Eu2Co2SiN (Immm) | DFT (r2SCAN) (remark: the magnetic order is undecided) | magnetic moment 1.98 μB per atom
KCd4P3 (R-3m) | r2SCAN+rVV10 | magnetic moment 0.00 μB per atom
CsBa3Pb2F11 (Cm) | DFT (r2SCAN) | magnetic moment 0.00 μB per atom
TaS3 (P21/m) | rev-vdW-DF2 | magnetic moment 0.00 μB per atom
monoclinic Li2TiO3 | DFT (r2SCAN) | magnetic moment 0.00 μB per atom
Li2AcSn (Fm-3m) | DFT (r2SCAN) | magnetic moment 0.00 μB per atom
Re6Te3Se8 (P1) | r2SCAN+rVV10 | magnetic moment 0.00 μB per atom
BaPtCd (P4/nmm) | r2SCAN+rVV10 | magnetic moment 0.00 μB per atom
cubic NaWO3 | DFT (r2SCAN) | magnetic moment 0.00 μB per atom
V7Pt (I4/mmm) | DFT-PBE | magnetic moment 0.00 μB per atom
RbRu2P2 (I4/mmm) | DFT-PBE | magnetic moment 0.00 μB per atom
Ba2PdH2 (I4/mmm) | DFT-PBEsol | magnetic moment 0.00 μB per atom
Rb2PdAs2 (Cmcm) | r2SCAN+rVV10 | magnetic moment 0.00 μB per atom
KBa2Br5 (P21/c) | DFT (r2SCAN) | magnetic moment 0.00 μB per atom
ZrMoRu2P2 (P21/m) | DFT (r2SCAN) (remark: the magnetic order is undecided) | magnetic moment 0.06 μB per atom
LuOCl (R-3m) | r2SCAN+rVV10 | magnetic moment 0.00 μB per atom
Eu2TiO4 (I4/mmm) | DFT (r2SCAN) | magnetic moment 1.99 μB per atom
zinc blende AlAs | r2SCAN+rVV10 | magnetic moment 0.00 μB per atom
Na5(N3)Cl4 (R-3m) | DFT (r2SCAN) | magnetic moment 0.00 μB per atom
TlAsS3 (Immm) | r2SCAN+rVV10 | magnetic moment 0.00 μB per atom
Ho2NiAgSb2 (P-4m2) | DFT-PBEsol (remark: 4f moments left out) | magnetic moment 0.00 μB per atom
Na2Au (I4/mcm) | DFT (r2SCAN) | magnetic moment 0.00 μB per atom
NaZnAsO4 (P63) | HSE06+D3 | magnetic moment 0.00 μB per atom
YBi2O4F (R-3m) | HSE06+D3 | magnetic moment 0.00 μB per atom